DFT results

compound	space group	method	mean separation ⟨d⟩ between vanadium and its 12 closest neighbors [Å]	mean separation ⟨d⟩ between hafnium and its 12 closest neighbors [Å]
Ta8HfVB12	C2/m, monoclinic	DFT-r2SCAN	2.447	2.454